| Formula | System | Method | Remark | Lower bound on log10 of the ratio of uptake rates, Co(0001) to SiOCH, at 150 °C | log10(uptake rate on Co(0001) / uptake rate on SiOCH) at 150 °C, upper limit |
|---|---|---|---|---|---|
| uncovered Co(0001) compared with a SiOCH surrogate, methylated amorphous SiO2 carrying 2.8 Si-bound CH3 and 1.4 OH per nm² | initial uptake of bis(ethylcyclopentadienyl)ruthenium after the inhibitor bis(dimethylamino)dimethylsilane (100 Pa; a layer with a one-molecule gap in each cell wherever it stays, which leaves Co(0001) and SiOCH with none), precursor at 10 Pa | transition-state theory on rev-vdW-DF2//r2SCAN+rVV10 (no better than guessing on published processes) | this method missed its lab check on sticking probabilities; first steps on ideal surfaces, not a film's selectivity; one patch of a glass that a learned potential made; the limits are for a further step that takes 1 s or no time; the slab may have a lower form; this approach missed its lab check on selectivity; uptake on Co(0001) may be too high; uptake on SiOCH may be too high | 18.7 | 21.6 |